Calculated properties

tetragonal NaLiZnGeO4 [I-4], (1 0 1) surface by r2SCAN+rVV10 => surface energy γ 1.24 J/m^2
tetragonal RaMgSi [P4/nmm], (0 0 1) surface by r²SCAN => surface energy γ 0.23 J/m^2
cubic Nb3Ir2SnO [Fd-3m], (1 1 0) surface by r²SCAN => surface energy γ 1.87 J/m^2
OsPt3Si2 [P-4m2], (101) surface by r²SCAN => surface energy γ 1.91 J/m^2
hexagonal Ca2NiSi3 [P6/mmm], (20-21) surface, spin-paired calculation by r²SCAN => surface energy γ 1.10 J/m^2
orthorhombic Cu2SiSe3 [Imm2], (1 1 2) surface by r²SCAN => surface energy γ 0.37 J/m^2
Sc3Ni7B2 [R-3m], (0001) surface, no spin by r²SCAN => surface energy γ 2.10 J/m^2
orthorhombic SmAu4Si2 [Cmmm], (0 4 1) surface by r²SCAN => surface energy γ 0.94 J/m^2